DFT results

TiVNi2Si4 [I4/mmm] / MACE-MPA-0 (machine-learned potential) / energy relative to the P4/mmm ordering with 33% unlike pairs: -5.868 meV/atom
Zr2MnCu [I4/mmm] / MACE-MPA-0 (machine-learned potential) / energy relative to the P4/mmm ordering with 33% unlike pairs: 42.58 meV/atom
barium iron tantalum oxide (Ba2FeTaO6) [Fm-3m, no. 225], ordered P4/mmm structure with 100% unlike-atom pairs / PET-OMat-S (machine-learned potential) (remark: not the ground state) / energy relative to the P4/mmm ordering with 33% unlike pairs: -31.12 meV/atom